DFT results

Crystal & Case & Functional & Remark & C_Q(¹⁷O) [MHz] \\
\hline
low-density amorphous InGaZnO$_4$ (4.75 g/cm³) & O atom (bonded to 2 In, 1 Ga and 1 Zn; 3.35 Å from the defect) at an O vacancy (charge 0; the missing O was bonded to 1 In and 2 Ga; nearest metals In at 1.6 Å, Ga at 1.6 Å, Ga at 2.5 Å, Ga at 3.3 Å and Ga at 3.6 Å) & LAK on r2SCAN geometries & such values missed their lab check; a learned potential made the glass; includes a lasting rearrangement of the glass & 2.53 \\